Calculated properties

crystal, system, theory, binding energy Eb of the rhodium 3d5/2 level with respect to the Fermi energy after calibration to one experimental line [eV], Rh 3d5/2 BE shift from the substrate signal [eV]
pristine Rh(111), "surface Rh atom (bonded to 9 Rh, and to O of the adsorbate; 0.1 Å above the adsorbate-free surface's top heavy atom; one of 2 alike) beside intact adsorbed HCHO, coverage = 1.01/nm2", PBEsol ΔSCF on r2SCAN+rVV10 geometries, 307.00, -0.22